## ZnPtAsO6 (space group P-31c)
r2SCAN results
density of states at the Fermi energy: 0.36 per eV per atom